DFT results

1. reaction Al(CH3)2(Cp)* → Al(CH3)(Cp)* + CH3* on Al/Cu-terminated θ-CuAl2(101): rev-vdW-DF2 length of the breaking Al-C bond in the transition state 2.72 Å, TS imaginary mode frequency with a frozen slab (absolute value) 58 cm^-1, q_Bader(ads) at the TS -0.31 e, ZPE correction to the forward barrier -0.01 eV
2. reaction Al(CH3)2Cl* → Al(CH3)Cl* + CH3* on Al/Ni-terminated NiAl(110) precovered with 3.0 (EtCp) per nm², surface cell area 1.64 nm²: rev-vdW-DF2 length of the breaking Al-C bond in the transition state 2.80 Å, TS imaginary mode frequency with a frozen slab (absolute value) 76 cm^-1, q_Bader(ads) at the TS -0.17 e, ZPE correction to the forward barrier -0.03 eV